DFT results

| formula | space group | system | functional | remark | result |
|---|---|---|---|---|---|
| Pb$_3$ZnS$_2$Te$_2$ | R3m | - | DFT (PBEsol) | - | average volume per atom 34.5 Å³ per atom |
| SrN$_2$ | C2/c | - | HSEsol | - | DOS near E$_F$ (about ±0.2 eV) 0.376 states/eV per atom |
| HfTiGe | I4/mmm | - | DFT (PBEsol) | - | elastic tensor component C$_{33}$ 297.3 GPa; elastic tensor component C$_{44}$ 91.17 GPa; Hill-averaged Poisson ratio 0.287 |
| Zr3Co6Al2In | Immm | - | PBEsol+DMFT | - | maximum PM-phase persistent d-shell moment 0.452 Bohr magnetons; maximum instantaneous local moment of a d shell 1.454 Bohr magnetons; mass enhancement m*/m 1.868 |
| Ti$_4$Mg$_3$ | P6/mmm | in the unit cell of Ti$_4$Al$_3$ | HSE06 hybrid DFT | - | min. optical phonon freq. at Γ (imag. as negative) -109.7 cm-1 |
| Ga$_4$Te$_3$Se | P3m1 | sheared by +2.25% between the [0001] and [11$\bar{2}$0] axes | HSE06+D3 | without LO-TO splitting | highest-frequency Γ mode without LO–TO splitting 294 cm-1 |
| In$_2$Ga$_2$AsP$_2$Sb | P2 | at 1 GPa | PBEsol+D3 | - | average volume per atom 24.9 Å³ per atom |
| LaCuAs | P6$_3$/mmc | - | WC | - | DOS near E$_F$ (about ±0.2 eV) 0.793 states/eV per atom |
| CsKLi2Te2 | P4mm | - | DFT (PBEsol) | - | elastic-constant Debye temperature T$_D$ 163.3 K |
| Sr$_2$OTe | P4/nmm | - | DFT (PBEsol) | doubtful: two programs disagree under PBEsol | enthalpy of formation -2.29 eV/atom |
| Al2SeSI2 | P-1 | - | HSE06+D3 | without LO-TO splitting | highest-frequency Γ mode without LO–TO splitting 461 cm-1 |
| Ag$_2$Ga$_2$S$_3$Te | C2 | - | MACE-MPA-0 (machine-learned potential) | - | average volume per atom 24.4 Å³ per atom |